Simulation summary

Within RPBE//rev-vdW-DF2, the reaction Ni(CH2CHCH2)Cp(g) + 1/3 Si3H8(g) → NiSi(s) + 8/5 CpH(g) + 23/15 H2(g) (remark: this method missed its lab check, putting depositions too far uphill) is found to have an electronic energy of reaction of -1.23 eV, a reaction free energy at 200 °C with each gas at 1 bar of -2.29 eV, a reaction free energy at 300 °C with each gas at 1 bar of -2.49 eV and a reaction free energy at 400 °C with each gas at 1 bar of -2.68 eV.

Within rev-vdW-DF2, the reaction Rh(Me-amd)(CO)2(g) → Rh(s) + 1/2 CH3NC(CH3)NCH2(g) + HCN(g) + 2 CO(g) + CH4(g) (Me-amd: N,N'-dimethylacetamidinate) (remark: this method missed its lab check, putting depositions too far uphill) is found to have an electronic energy of reaction of 2.63 eV, a reaction free energy at 200 °C with each gas at 1 bar of -0.04 eV, a reaction free energy at 300 °C with each gas at 1 bar of -0.53 eV and a reaction free energy at 400 °C with each gas at 1 bar of -1.02 eV.